Calculated properties

Within HSE06 ΔSCF on r2SCAN+rVV10 geometries, a surface Hf atom (bonded to 6 O, and to F of the adsorbate; 3.3 Å below the adsorbate-free surface's top heavy atom) beside intact adsorbed SF4 on OH-terminated amorphous HfO2 (6.7 OH nm⁻²) (coverage 0.84 × 10¹⁴ cm⁻²) (remark: its lab check passed, but had no case like this; one small patch, and a learned potential made the glass; its calibration, in a metal, may not carry over; less sure for a transition metal in a compound) is found to have a Hf 4f7/2 core-level binding energy (CLBE, from the surface's pre-adsorption vacuum level, aligned to one measured peak) of 20.87 eV.